According to LC-ωPBE-D3(BJ)/SMD//B3LYP-D4, the aqueous cleavage of the Ge-Sn bond of GeH2(OH)-SnH3 (a cluster model of GeSn) by HF2⁻ (3 further explicit waters, etchant at 1 mol/L, direct path with no adduct) (remark: this method missed its lab check) has a Gibbs free energy barrier at 25 °C (largest rise from the reactants or any preceding minimum) of 121.2 kJ/mol and a log10 of the pseudo-first-order Eyring rate constant per bond in s⁻¹ at 25 °C and 1 mol/L etchant of -8.4. At the LC-ωPBE-D3(BJ)/SMD//B3LYP-D4 level, the aqueous cleavage of the In-As bond of In(OH)2(H2O)-AsH2 (a cluster model of InAs) by acetic acid (3 further explicit waters, etchant at 1 mol/L, a path on which the metal first binds the new group) (remark: this method missed its lab check; the metal has fewer neighbors than in many solids, so may react far more easily than its film; the metal may hold too few waters; ωB97M-V's barriers on metals are below measured ones) shows a Gibbs free energy barrier at 25 °C (largest rise from the reactants or any preceding minimum, including off-path minima) of 77.7 kJ/mol and a log10 of the pseudo-first-order Eyring rate constant per bond in s⁻¹ at 25 °C and 1 mol/L etchant of -0.8. At the ωB97M-V/C-PCM//B3LYP-D4 level, the aqueous cleavage of the Sn-O bond of Sn(OH)3-OSn(OH)3 (a cluster model of SnO2) by water (1 further explicit water, in pure water, hydrolysis) (remark: this method missed its lab check; the metal has fewer neighbors than in many solids, so may react far more easily than its film; the metal may hold too few waters; ωB97M-V's barriers on metals are below measured ones; forms with a further bridge, which can be much lower, were left out) shows a Gibbs free energy barrier at 25 °C (largest rise from the reactants or any preceding minimum) of 43.4 kJ/mol and a log10 of the per-bond transition state theory rate in s⁻¹ at 25 °C in pure H2O of 5.2. At the ωB97M-V/C-PCM//B3LYP-D4 level, the aqueous cleavage of the Sn-N bond of Sn(OH)3-NHSn(OH)3 (a cluster model of the oxidised surface of a nitride of Sn) by HCl (3 further explicit waters, etchant at 1 mol/L, its parts already together, a path on which the metal first binds the new group) (remark: this method missed its lab check; the metal has fewer neighbors than in many solids, so may react far more easily than its film; the metal may hold too few waters; ωB97M-V's barriers on metals are below measured ones; forms with a further bridge, which can be much lower, were left out) shows a Gibbs free energy barrier at 25 °C (largest rise from the reactants or any preceding minimum) of 53.6 kJ/mol and a log10 of the per-bond transition state theory rate in s⁻¹ at 25 °C with 1 M preformed etchant complex of 3.4. At the r2SCAN-D4/SMD//B3LYP-D4 level, HF-mediated In–Sb bond scission in the InSb model cluster InCl2(H2O)-SbH2 in water (explicit solvation by 3 further H2O, 1 mol dm⁻³ etchant, mechanism in which the metal first coordinates the new ligand) (remark: this method missed its lab check; the metal has fewer neighbors than in many solids, so may react far more easily than its film; the metal may hold too few waters; ωB97M-V's barriers on metals are below measured ones) shows a Gibbs free energy barrier at 25 °C (largest rise from the reactants or any preceding minimum) of 92.9 kJ/mol and a log10 of the pseudo-first-order Eyring rate constant per bond in s⁻¹ at 25 °C and 1 mol/L etchant of -3.5. According to r2SCAN-D4/SMD//B3LYP-D4, the aqueous cleavage of the Si-O bond of SiF3-OSiH3 (a cluster model of SiO2) by HF with H3PO4 (3 further explicit waters, etchant at 1 mol/L, its parts already together, associative path) (remark: this method missed its lab check) has a Gibbs free energy barrier at 25 °C (largest rise from the reactants or any preceding minimum) of 34.8 kJ/mol and a log10 of the per-bond transition state theory rate in s⁻¹ at 25 °C with 1 M preformed etchant complex of 6.7. At the ωB97M-V/C-PCM//B3LYP-D4 level, the aqueous cleavage of the Si-N bond of Si(NH2)2(OH)-NHSiH3 (a cluster model of silicon nitride) by NH2OH (by its O) (extra explicit waters: 3, etchant: 1 M, mechanism: associative) (remark: this method missed its lab check; probably overstates the barrier, as another protonated group would leave first; ωB97M-V's Si-N barriers are far below those from measured etch rates) shows a Gibbs free energy barrier at 25 °C (largest rise from the reactants or any preceding minimum) of 80.1 kJ/mol and a log10 of the pseudo-first-order Eyring rate constant per bond in s⁻¹ at 25 °C and 1 mol/L etchant of -1.2. At the DLPNO-CCSD(T)/CBS//B3LYP-D4 plus ωB97M-V/SMD solvation level, the aqueous cleavage of the Si-O bond of Si(CH3)3-OSi(OH)3 (a cluster model of a silylated oxide or low-k film) by F⁻ (extra explicit waters: 3, etchant: 1 M, mechanism: associative) (remark: this method missed its lab check) shows a Gibbs free energy barrier at 25 °C (largest rise from the reactants or any preceding minimum) of 97.3 kJ/mol and a log10 of the pseudo-first-order Eyring rate constant per bond in s⁻¹ at 25 °C and 1 mol/L etchant of -4.2.